According to rev-vdW-DF2, a tin-on-bismuth substitution in PdBi2 in Pa-3, cubic (1-in-16 replacement) (remark: doubtful: it includes the strain energy of another functional's geometry) has a substitution energy of -0.07 eV. According to AM05, a titanium-on-scandium substitution in PdScMg2 in Cmcm, orthorhombic (1-in-6 replacement) (remark: doubtful: it includes the strain energy of another functional's geometry) has a substitution energy of 1.09 eV. At the LDA level, As substituting for Ge (5-fold site) in URh2Ge2 in Cmme (1 in 12) (remark: not the ground state; doubtful: it includes the strain energy of another functional's geometry) shows a substitution energy of -0.27 eV. According to r2SCAN+D4, a tellurium-on-chlorine substitution in BaH2O7Cl2 in C2/c, monoclinic (1-in-4 replacement) has a substitution energy of -1.84 eV. According to HSE, a magnesium-on-titanium substitution (6-fold site) in CoTi2 in Fd-3m, cubic (1-in-16 replacement) has a substitution energy of 1.30 eV. At the r²SCAN level, a strontium-on-calcium substitution in La2MgCa in P4/mmm, tetragonal (1-in-8 replacement) shows a substitution energy of 0.22 eV. At the GGA-PBEsol level, a cadmium-on-zinc substitution in PbZnBa in P6_3/mmc, hexagonal (1-in-8 replacement) shows a substitution energy of -0.13 eV. According to rMS-RPBEl, Sc substituting for Ti in Mg2TiGa in P4/mmm (1 in 8) (remark: doubtful: it includes the strain energy of another functional's geometry) has a substitution energy of -0.57 eV. At the HSE level, a cadmium-on-cobalt substitution in CoFeMn2N4 in I-4, tetragonal (1-in-4 replacement) shows a substitution energy of 1.65 eV. According to HSE, an iron-on-zinc substitution (site 5 of 5) in Zn5CdS2Se4 in P1, triclinic (1-in-10 replacement) (remark: doubtful: it includes the strain energy of another functional's geometry) has a substitution energy of 0.12 eV. According to GGA-PBEsol, an aluminum-on-nickel substitution in A15 NiV3 (1-in-8 replacement) has a substitution energy of 0.10 eV. According to LDA, a bismuth-on-selenium substitution (site 5 of 5) in Pt3TiS3Se5 in Cm, monoclinic (1-in-10 replacement) (remark: doubtful: it includes the strain energy of another functional's geometry) has a substitution energy of 0.56 eV. According to r2SCAN+D3(BJ)+SOC, an antimony-on-sulfur substitution (site 4 of 7) in Zn3Cd4S7 in Imm2, orthorhombic (1-in-14 replacement) (remark: doubtful: it includes the strain energy of another functional's geometry) has a substitution energy of 3.08 eV. At the MACE-MPA-0+D3(BJ) (machine-learned potential) level, a lanthanum-on-barium substitution in BaI2O6 in C2/c, monoclinic (1-in-4 replacement) shows a substitution energy of -2.37 eV. At the HSE level, a chlorine-on-boron substitution in Rh9La3B2Sb in P-3m1, trigonal (1-in-4 replacement) (remark: doubtful: it includes the strain energy of another functional's geometry) shows a substitution energy of 2.10 eV. According to HSE, Ga substituting for As in Sc10Sb3As3 in P-62m (1 in 6) has a substitution energy of 1.13 eV. According to GGA-PBEsol, a tungsten-on-tantalum substitution (site 1 of 4) in Mo3Ta5 in I4mm, tetragonal (1-in-20 replacement) has a substitution energy of -0.04 eV. At the r2SCAN-L level, an iridium-on-silicon substitution in D03 Fe3Si (1-in-8 replacement) (remark: doubtful: it includes the strain energy of another functional's geometry) shows a substitution energy of 1.12 eV. According to r2SCAN+D3(BJ), a palladium-on-bismuth substitution (site 2 of 2) in rhombohedral BiBaO3 in R-3, rhombohedral (1-in-8 replacement) has a substitution energy of 1.73 eV. According to r²SCAN, a lithium-on-palladium substitution (next to 4 La and 8 Pd) in BiPd6La in P4/mmm, tetragonal (1-in-24 replacement) has a substitution energy of 0.69 eV. According to r²SCAN, Mg substituting for K in KTaO3 in Pm-3m (1 in 8) (remark: doubtful: the cell's symmetry or starting geometry may have kept it from a lower structure) has a substitution energy of 1.67 eV. According to GGA-PBEsol, a lead-on-aluminum substitution in Al2BeSiN4 in I-42m, tetragonal (1-in-16 replacement) has a substitution energy of 7.37 eV. According to r²SCAN, a lead-on-germanium substitution in AlV6Ge in Pm-3, cubic (1-in-4 replacement) has a substitution energy of 2.14 eV. According to MACE-MPA-0 (machine-learned potential), S substituting for O (site 1 of 4) in GaNbO4 in C2/m (1 in 24) has a substitution energy of 4.04 eV.